Computed values

KPtSi2P in I4mm by PBEsol → volume 17.9 Å³/atom
La3RuON4 in I4/mcm by r2SCAN+rVV10 → volume 15.0 Å³/atom
BaNiF6 in R-3m by r2SCAN+rVV10 → volume 13.2 Å³/atom
CaY5P2S4 in P-3m1 by r2SCAN → volume 22.0 Å³/atom
InAlO3 in R3c by r2SCAN → volume 10.2 Å³/atom
Sn2As5 in P-1 by r2SCAN → volume 24.8 Å³/atom
GdYO3 in R-3 by r2SCAN → volume 14.9 Å³/atom
Sc2CoBe3 in R-3m by r2SCAN → volume 12.9 Å³/atom